Computed values

| Crystal | Space group | Case | Theory | Result |
|---|---|---|---|---|
| Ca4PtO6 | R-3c, #167 | - | r²SCAN | net magnetic moment μ 0.0 Bohr magnetons per atom |
| Mg3Ta4O12F2 | P3, #143 | - | HSE | calculated bandgap 5.1 eV |
| RbNaLiTlF6 | P21 | - | HSE | calculated bandgap 5.5 eV |
| Ti4GaGe | Pmma | - | r²SCAN | enthalpy of formation -0.5 eV per atom |
| LiNbSeS | Pnma, #62 | - | r2SCAN+rVV10 | theoretical density 5.23 g/cm³; formation energy with respect to competing phases 7 meV atom⁻¹; cohesive energy per atom 4.93 eV per atom |
| RbSbTe2 | R-3m, #166 | - | r2SCAN+rVV10 | net magnetic moment μ 0.0 Bohr magnetons per atom |
| Na2Sr3NdCuZn4Si5 | P6_3mc, #186 | - | r2SCAN+rVV10 | elongation of the equilibrium morphology 1; ECS flatness 4.04; Wulff area fraction of the main facet family 68 %; average surface energy γ_avg of the Wulff particle 0.54 J/m²; formation energy ΔEf for a 5 nm crystallite -0.302 eV per atom; sphericity Ψ of the equilibrium particle shape 0.67 |
| KNbS2 | P63/mmc | - | r²SCAN | enthalpy of formation -1.4 eV per atom |
| BaYO2 | R-3m, #166 | - | r2SCAN+rVV10 | V/N 17 A^3/atom |
| chalcopyrite BeSiN2 | I-42d, #122 | wavelength: 589 | HSE06 with independent particles, at long wavelengths | HSE06 independent-particle refractive index in the long-wavelength limit 2.01; zero-frequency IPA birefringence from the HSE06 band structure 0.000 |
| Ba2B4Se13 | P2_1/c, #14 | H at an interstitial site (H(i)) | the study of a defect (r2SCAN, against HSE06's band edges) | mid-gap defect formation energy in the most favourable chemical-potential limit 1.02 eV |
| TaGe(001) | P4/nmm, #129 | - | the study of adsorption in HSE06+D4 (starting from r2SCAN's structures) | hydrogen adsorption energy E_ads at the HSE06-D4 level 0.02 eV; chlorine adsorption energy E_ads at the HSE06-D4 level -0.45 eV; hydrogen adsorption energy minus chlorine adsorption energy using HSE06 with the D4 dispersion correction 0.47 eV |